Computed values

Compound  Space group  Method  Remark  Energy of mixing ΔE_mix (reference states: PuOsB4 and PuRuB4, both in space group Cmmm) [meV per atom]
OsRuPu2B8  Amm2  HSE06  not the ground state; doubtful: it includes the strain energy of another functional's geometry  -1.322